When SiBr2N(CH3)2* → N(CH3)2* + SiBr2* on the Si-terminated (10-11) surface of hexagonal MoSi2 is calculated with rev-vdW-DF2 (remark: not checked against measurements), the ΔrE for separately adsorbed species is -0.24 eV.
We ran LAK on r2SCAN geometries on an O atom (bonded to 3 In and 1 Ga; 2.60 Å from the defect) at interstitial H (charge -1; as H on metal; nearest metals Ga at 1.7 Å, Ga at 1.8 Å, Ga at 2.5 Å, In at 2.8 Å and Ga at 3.2 Å) in amorphous InGaZnO4 (cooled at 270 K/ps) (remark: such values missed their lab check; a learned potential made the glass; usually not the lowest form at this charge; includes a lasting rearrangement of the glass) and found that its NQCC C_Q for ¹⁷O is -2.44 MHz.
We ran ωB97M-V//r2SCAN+rVV10 on the reaction Si-H* + SiHCl3 → Si-Cl* + SiH2Cl2 on H-terminated Si0.5Ge0.5(100)-(2×1) (one H per dimer atom) (1.22 nm² cell) (remark: not checked against measurements; one random arrangement of the alloy) and found that its reaction energy to the adsorbed products, relative to the separated reactants is -0.31 eV, its ΔEr for non-interacting reactants going to non-interacting products is -0.01 eV and its by-product desorption energy is 0.30 eV.
We ran ωB97M-V//ωB97X-D3(BJ) on the gas-phase ion-pair formation e⁻ + HfCp2Cl → HfCp2⁺ + Cl⁻ + e⁻ (remark: not checked against measurements) and found that its thermochemical onset at 0 K is 7.15 eV.
When tetragonal Ag1 Li2 Sn2 (space group #141) (r2SCAN structure) is calculated with DFT-PBEsol, the G/A (ballistic) across (001) is 0.274 ×10¹⁵ S/m², the G/A (ballistic) across (100) is 0.375 ×10¹⁵ S/m², the G/A (ballistic) across (110) is 0.361 ×10¹⁵ S/m², the G/A (ballistic) across (101) is 0.375 ×10¹⁵ S/m² and the G/A (ballistic) across (111) is 0.360 ×10¹⁵ S/m².
When an In atom (neighbours O at 2.04, 2.04, 2.08 and 2.08 Å; nearest metal Zn at 3.22 Å; 2.37 Å from the defect) at an O vacancy (charge +2; the missing O was bonded to 4 In; nearest metals In at 2.2 Å, In at 2.4 Å, In at 2.4 Å, In at 2.4 Å and Zn at 3.6 Å) in non-crystalline In–Ga–Zn oxide with [In]:[Ga]:[Zn] = 5:1:3 is calculated with r2SCAN ΔSCF (remark: not checked against measurements; a learned potential made the glass; without the cell's charged background, about 0.2 eV higher per unit of positive charge), the In 3d core-level shift (CLS) from the mean In binding energy in the pristine film is 0.24 eV.
We ran ωB97M-V//r2SCAN+rVV10 on RuCp2 adsorbed on bare bixbyite In2O3(111) (coverage 0.56 per nm², intact) (remark: not checked against measurements) and found that its Ead (negative values indicate attraction to the surface) is -1.17 eV.
We ran r2SCAN+rVV10//rev-vdW-DF2 on C2H2(ads) → CHC(ads) + H(ads) on the Cu(111) surface (remark: the same calculation in rev-vdW-DF2 missed its lab check) and found that its activation energy from the adsorbed reactant is 1.70 eV and its transition-state energy referenced to the vapor-phase reactant is -0.21 eV.
We ran scalar-relativistic PBE0 on a pair of neutral Kr and Pt atoms in vacuum (lowest electronic state found, relative to the separate atoms) (remark: not checked against measurements) and found that its interaction energy at a separation of 0.8 Å is 606.5 eV, its interaction energy at a separation of 0.9 Å is 372.0 eV and its interaction energy at a separation of 1 Å is 229.8 eV.
We ran transition-state theory on HSE06-D3(BJ)//r2SCAN+rVV10 on the reaction O-[C3H9Si]* + Ru(EtCp)2 → O-Ru(EtCp)* + [C3H9Si]EtCp (Ru(EtCp)2 = bis(ethylcyclopentadienyl)ruthenium) at a full inhibitor layer of hexamethyldisilazane (bound by SiMe3(NHSiMe3) + H* → SiC3H9* + SiC3H11N; 2.8 per nm²) on a-SiO2 with a surface OH coverage of 4.1 per nm² (1.45 nm² cell, gas at 10 Pa) (remark: not checked against measurements; from a constrained structure, not a true saddle; one patch of a glass that a learned potential made; the slab has a lower form; with estimated vibrations) and found that its Arrhenius activation energy of the reaction from the adsorbed state at 250 °C is 4.43 eV, its common logarithm of the forward reaction rate coefficient (per second, from the adsorbed state) at 250 °C is -31.6 and its log10 of the reaction probability at 250 °C is -45.1.
We ran optB88-vdW//rev-vdW-DF2 on the Pt(CH3)2* → Pt(CH3)* + CH3* step on the Si-terminated PtSi(011) surface, indexed with b < a < c (remark: this method puts whole depositions too far uphill; a pose with a barely broken bond is lower) and found that its ΔrE for separately adsorbed species is -0.86 eV.
When substitutional Ag at a site 3.0 Å below the Ru(10-10) surface is calculated with rev-vdW-DF2, the height h of Ag above the top atoms of the bare surface is -3.02 angstrom, the shift of Ag from its lattice site is 0.01 angstrom, the closest silver–ruthenium contact distance is 2.70 angstrom, the Ag Bader charge is -0.11 e and the maximum relaxation distance of any host atom is 0.07 angstrom.